PBEsol ΔSCF on r2SCAN+rVV10 geometries run on Mo(110)-(2×1) with 0.5 ML of O in threefold hollow sites, surface Mo atom (bonded to 2 O and 10 Mo, and to O of the adsorbate; 1.1 Å below the adsorbate-free surface's top heavy atom) beside reacted CF3COOH (split into C2F3O2 (on Mo) and H (on Mo)), adsorbate coverage of 0.89 per nm² (remark: its lab check passed, but had no case like this; other products may be lower) finished: binding energy Eb of the molybdenum 3d5/2 level with respect to the Fermi energy after calibration to one experimental line = 228.30 eV, Mo 3d5/2 CLS relative to the substrate component = 0.41 eV